{"formula": "ZnN₆", "sg": "P2₁/c", "xc": "r2SCAN+D3(BJ)", "lowest optical phonon frequency at Γ (imaginary shown as negative) [cm-1]": 32.93}
{"formula": "LaPdHgGa2", "sg": "I-4m2", "xc": "HSE", "calculated bandgap [eV]": 0.0}
{"formula": "SrInZn2Ga", "sg": "Imm2", "xc": "PET-OMAD-S (machine-learned potential)", "remark": "without LO-TO splitting", "top zone-centre optical mode [cm-1]": 207}
{"formula": "MgLa₂InN", "sg": "P4/mmm", "xc": "r²SCAN", "density ρ [g/cm^3]": 5.954, "average nearest-neighbor distance [Å]": 2.619, "a-axis lattice constant [Å]": 5.167, "lattice parameter c [Å]": 4.502, "mean Mg-site bond distance (CN = 2) [Å]": 2.251}
{"formula": "W₃CrSi₂C₆", "sg": "P3m1", "xc": "HSE", "E_f [eV atom⁻¹]": 0.4}
{"formula": "NiO", "sg": "R3̄m", "case": "-0.75% uniaxial strain along [11-20]", "xc": "GGA-PBEsol", "maximum phonon frequency at Γ (simulation cell) [cm-1]": 431.6, "largest local spin magnetic moment μ_spin [Bohr magnetons]": 1.304, "E_strain [meV per atom]": 0.271, "uniaxial tensile stress (negative in compression) [GPa]": -1.330, "experiment": "unstrained NiO (rhombohedral, R-3m): ordered moment 2 μB (for Ni, neutron diffraction)"}
{"formula": "NiRh₂Al₃", "sg": "P3̄m1", "xc": "GGA-PBEsol", "lowest optical phonon frequency at Γ (imaginary shown as negative) [cm-1]": 153.6}
{"formula": "NbPtAl₂", "sg": "P4/mmm", "case": "+1.5% uniaxial strain along [001]", "xc": "HISS", "near-Fermi-level density of states (DOS, window half-width ≈ 0.2 eV) [states/eV per atom]": 0.340, "mean Fermi velocity ⟨vF⟩ [10⁵ m/s]": 5.540}
{"formula": "Sc₂InGa₃N₆", "sg": "Pm", "xc": "SevenNet-l3i5 (machine-learned potential)", "shear modulus (VRH average) [GPa]": 59.87, "VRH-averaged elastic modulus E [GPa]": 162.6, "Poisson's ratio (Voigt–Reuss–Hill average)": 0.358, "polycrystalline longitudinal sound velocity [km s⁻¹]": 6.557, "transverse elastic wave velocity in the polycrystal [km s⁻¹]": 3.083, "elastic-constant Debye temperature TD [K]": 465.4}
{"formula": "ZrIr₂In", "sg": "Pmmm", "xc": "GGA-PBEsol", "near-Fermi-level density of states (DOS, window half-width ≈ 0.2 eV) [states/eV per atom]": 0.285, "mean Fermi velocity ⟨vF⟩ [10⁵ m/s]": 6.740, "shear modulus (VRH average) [GPa]": 82.26, "VRH-averaged elastic modulus E [GPa]": 217.8, "ħω_p (directional average) [eV]": 4.972, "directionally averaged resistivity–mean free path product [10⁻¹⁶ Ω m²]": 15.83}
{"formula": "Sc₃As₂S", "sg": "P3̄m1", "xc": "MS0", "near-Fermi-level density of states (DOS, window half-width ≈ 0.2 eV) [states/eV per atom]": 0.287}
{"formula": "TiSnS₄", "sg": "I4̄", "xc": "LDA", "calculated bandgap [eV]": 0.8}
{"formula": "CoPd7", "sg": "Fm-3m", "xc": "r²SCAN", "near-Fermi-level density of states (DOS, window half-width ≈ 0.2 eV) [states/eV per atom]": 0.928, "spin polarisation in the vicinity of the Fermi level [%]": -60.61, "largest local spin magnetic moment μ_spin [Bohr magnetons]": 2.394}
{"formula": "CsTlGeCl₅Br", "sg": "Imm2", "xc": "r2SCANh", "calculated bandgap [eV]": 2.9}
{"formula": "Al₂InB₂As₅", "sg": "Cm", "xc": "r²SCAN", "directional harmonic mean hole mass ⟨1/mh*⟩⁻¹ [m_0]": 0.319, "maximum phonon frequency at Γ (simulation cell) [cm-1]": 597.6, "formation energy referenced to the Imm2 phases of Al₃B₂As₅ and In₃B₂As₅ [meV per atom]": 6.828}
{"formula": "Sc3ZnO", "sg": "Pm-3m", "xc": "MS0", "volume [Å3/atom]": 17}